Computed values

titanium tungsten tantalum carbide TiWTaC3 [Imm2] by PBEsol -> DOS within ~0.2 eV of EF 0.344 states/eV per atom, Hill-averaged shear modulus GH 225.4 GPa, polycrystalline Young's modulus (Hill) 552.7 GPa, orientationally averaged unscreened plasma frequency 6.625 eV, ρ0λ averaged over transport directions 8.118 10⁻¹⁶ Ω m², Poisson's ratio (Voigt–Reuss–Hill average) 0.226